{"formula": "monoclinic AlNiZnO4", "sg": "C2/c, No. 15", "xc": "HSE06 hybrid DFT", "calculated direct band gap [eV]": 2.18}